First-principles data

Within HSE, the (110) surface plane of Pb4GeTe5 (I4) (14.2-Å-thick slab) is found to have an electron affinity of 3.20 eV.
Within r²SCAN, CoNi5Al9 (R3) is found to have a formation enthalpy of -0.61 eV/atom.
Within r²SCAN, the (110) surface of GdPdBi (F-43m) (11.8 Å film) is found to have a magnetic moment per atom of 2.34 μ_B/atom.
Within MVS, an Ag dopant on an Ir site (Ag_{Ir}) in Ti-Cr-Ir compound Ti2CrIr (Fm-3m) (sublattice concentration 1/8) is found to have an average DOS within approximately ±0.4 eV of the Fermi level of 0.701 states/eV per atom, a spin polarization near E_F of -59.66 %, a net spin magnetic moment per cell of 7.234 Bohr magnetons and a maximum spin magnetic moment on a single atom of 2.101 Bohr magnetons.
An Al dopant on a Sn site (Al_{Sn}) in molybdenum rhenium tin sulfide MoReSn2S8 (P-6m2) (with 12.5% aluminum) was studied in rVV10, where its average DOS within approximately ±0.4 eV of the Fermi level equals 0.276 states/eV per atom.
Within HSEsol, the lanthanum palladium boride La2Pd6B (R-3m) is found to have an average DOS within approximately ±0.2 eV of the Fermi level of 0.215 states/eV per atom.
A neutral O vacancy defect (Vac_{O}) (next to 1 Ta and 1 Ti) in strontium tantalum titanium oxide Sr4TaTi3O12 (Im-3m) (supercell size: 40 atoms, reference: pure elements) was studied in GGA-PBEsol, where its ΔE_f equals 6.29 eV.
The neutral O interstitial (O_{i}) in tin bismuth telluride Sn3BiTe4 (R-3m) (32-atom host supercell) was studied in r²SCAN, where its average DOS within approximately ±0.4 eV of the Fermi level equals 0.338 states/eV per atom.